First-principles data

lithium manganese chromium oxide (Li2MnCrO4) in C2/c; r2SCAN+U; ρ_calc 4.29 g/cm³; energy relative to competing phases 18 meV/atom
Cd2ZnAsI3 in Amm2; r2SCAN meta-GGA; mean atomic volume 35.0 Å^3/atom